- Zr3MoS4Se2Te2 (P1): DFT-LDA (remark: doubtful: it includes the strain energy of another functional's geometry) ΔE_mix vs. Cm Mo2S2SeTe and Cm Zr2S2SeTe 61.02 meV atom⁻¹